Crystal  Space group  System  Functional  Antisite pair formation energy (nearby sites) [eV]
U<sub>3</sub>Ni<sub>3</sub>Sn<sub>4</sub>  #220  interchange of one Sn atom and one U atom, charge: 0  r²SCAN  2.48
Ba5Nb4O15  P-3m1  Ba and Nb on each other's sites, charge: 0  r²SCAN  4.36
CdZnS<sub>2</sub>  #26  interchange of one Cd atom and one Zn atom, charge: 0  r²SCAN  0.06
BaIr<sub>4</sub>Sn<sub>6</sub>  #121  interchange of one Ba atom and one Sn atom, charge: 0  r²SCAN  2.96
M'-LuTaO<sub>4</sub>  #13  interchange of one Lu atom and one Ta atom, charge: 0  r²SCAN  2.18
Ca<sub>5</sub>Ir<sub>3</sub>O<sub>12</sub>  #189  interchange of one Ca atom and one Ir atom, charge: 0  r²SCAN  3.02
ZnGeAs2  P-4m2  Ge and Zn on each other's sites, charge: 0  r²SCAN  0.34
sulphotsumoite (Bi<sub>3</sub>Te<sub>2</sub>S)  -  interchange of one Bi atom and one Te atom, charge: 0  r2SCAN+rVV10  0.11
SrNb<sub>2</sub>O<sub>6</sub>  #14  interchange of one Nb atom and one Sr atom, charge: 0  r²SCAN  4.48
BaCu2Sb2  I4/mmm  Cu and Sb on each other's sites, charge: 0  r²SCAN  1.65
CaV<sub>2</sub>O<sub>6</sub>  #12  interchange of one Ca atom and one V atom, charge: 0  r²SCAN  4.03
BaAg<sub>5</sub>In  #62  interchange of one Ag atom and one In atom, charge: 0  r²SCAN  0.26